First-principles data

compound, system, method, remark, result
clean copper (111) surface, "reaction [C8H20NSi]* + Ru(EtCp)2 → EtCp* + [C8H20NSi]Ru(EtCp)* (Ru(EtCp)2 = bis(ethylcyclopentadienyl)ruthenium) at a full inhibitor layer of butyl(dimethylamino)dimethylsilane (bound by SiMe2(nBu)(NMe2) → SiC8H20N* + ½ H2; 1.3 per nm²), less one molecule per cell,, 1.48 nm² cell", r2SCAN+rVV10, "not checked against measurements; from a constrained structure, not a true saddle", TS energy relative to separated reactants 3.78 eV; E_a from the adsorbed state 4.89 eV
"Ru(0001)-(2×2)-O (0.25 ML, hcp sites)", "reaction [C4H9S]* + HfCl4 → Cl* + [C4H9S]HfCl3* at a full inhibitor layer of butanethiol (bound by BuSH → C4H9S* + ½ H2; 5.7 per nm²), less one molecule per cell,, 1.76 nm² cell, gas at 10 Pa", transition-state theory on r2SCAN+rVV10, "not checked against measurements; from a constrained structure, not a true saddle; the reference layer relaxed to a lower form; the top may be a constrained point on the way into the layer; with estimated vibrations", log10(ν / s⁻¹) of the reaction out of the adsorbed state at 250 °C 12.7; log10(k/s⁻¹) from the adsorbed state at 250 °C -4.3
"hydroxylated (-111) surface of monoclinic HfO2 with terminal and bridging OH coverages of 2.3 and 2.3 nm⁻², respectively", "reaction O-H* + MoO2Cl2 → O-MoO2Cl* + HCl at a full inhibitor layer of (dimethylamino)trimethylsilane (bound by SiMe3(NMe2) + H* → SiC3H9* + C2H7N; 3.1 per nm²), less one molecule per cell,, 1.31 nm² cell", ωB97M-V//r2SCAN+rVV10, not checked against measurements; a lower path may exist; the reference layer relaxed to a lower form; the top may be a constrained point on the way into the layer, "TS energy relative to separated reactants -0.26 eV; change in transition-state energy on inhibition, inhibited minus uninhibited, most favourable site on each surface 1.47 eV"
clean tungsten (110) surface, "reaction MoF6 → MoF5* + F* at a full inhibitor layer of aniline (bound by aniline → C6H6N* + ½ H2; 2.7 per nm²), less one molecule per cell,, 1.48 nm² cell", rev-vdW-DF2//r2SCAN+rVV10, not checked against measurements, "reaction energy with the products still adsorbed, referenced to the separated reactants -4.15 eV"
amorphous Si3N4 with 4.3 NH2 and 4.3 NH per nm², "MoCl5 adsorbed on a full inhibitor layer of phenol (bound by phenol → C6H5O* + H*; 1.7 per nm²), 1.16 nm² cell", optB88-vdW//r2SCAN+rVV10, not checked against measurements; one patch of a glass that a learned potential made; the slab has a lower form, "adsorption energy for molecular (undissociated) adsorption, negative if favorable -1.70 eV"
"bare TaN(100) (cubic, distorted)", "full inhibitor layer of butylphosphonic acid (bound by BuPO3H2 → PC4H10O3* + ½ H2), 1.54 nm² cell, 5.2 molecules per nm²", r2SCAN+rVV10, its electronic state is in doubt; r2SCAN+rVV10's magnetism here may be an artefact, "mean oxygen-tantalum bond length to the surface 2.13 angstrom; mean Q_Bader of a molecule's largest adsorbed fragment -0.70 e; Δμ_z of the cell relative to the uninhibited surface, with z along the outward normal and positive meaning positive end outward 0.45 e Å"
"amorphous WO3 with 4.1 OH per nm² (a model of tungsten's native oxide), carrying the product of O-H* + RuCp2 → O-Ru(C5H5)* + CpH", "reaction Ru(C5H5)* + H2 → RuH(C5H5)* + H* (with that H on an atom that held the fragment), 1.46 nm² cell", r2SCAN+rVV10, one patch of a glass that a learned potential made; the precursor's own reaction is doubtful, "d_TS(H–O) of the bond formed in the reaction 1.10 angstrom; d_TS(Ru–H) of the bond formed in the reaction 1.68 angstrom; H-H separation in the transition state, bond broken in the reaction 1.29 angstrom; TS imaginary frequency (lower bound) 765 1/cm"
amorphous SiO2 with 4.1 OH/nm², "reaction [C8H17O3P]H* + Hf(NMe2)4 → [C8H17O3P]Hf(NMe2)3* + HNMe2 (Hf(NMe2)4 = tetrakis(dimethylamido)hafnium) at a full inhibitor layer of octylphosphonic acid (bound by OctPO3H2 + OH* → PC8H18O3* + H2O; 4.1 per nm²), 1.45 nm² cell, gas at 10 Pa", transition-state theory on optB88-vdW//r2SCAN+rVV10, "not checked against measurements; a product has no bond to the surface, and might desorb; one patch of a glass that a learned potential made; the slab has a lower form; with estimated vibrations", log10 of the rate constant of the reverse reaction in s⁻¹ at 250 °C 12.3